According to mBEEF, a Pt dopant on an Al site (site 4 of 5) in tetragonal TiAl3 (I4/mmm) (dopant: Pt, 8.33%) has a DOS within ~0.4 eV of EF of 0.501 states/eV per atom.